First-principles data

* CH<sub>3</sub>-terminated amorphous SiO<sub>2</sub> (4.1 Si-CH<sub>3</sub> nm⁻²), Cl atom (in ClF, which has no bond to the surface; bonded to F) of reacted ClF3 (split into ClF (with no bond to the surface), CH3F (with CH3 from the slab, with no bond to the surface) and F (on Si)), surface coverage 0.69 nm⁻²: r2SCAN ΔSCF on r2SCAN+rVV10 geometries (remark: its lab check passed, but had no case like this; one small patch, and a learned potential made the glass; other products may be lower; less sure, as electrons probably drifted into a level that the hole pulls down; a charge-transfer final state, so the main line may lie higher) binding energy E<sub>b</sub> of the chlorine 2p3/2 level with respect to the vacuum level of the surface without adsorbates (calibrated to one measured line) 206.63 eV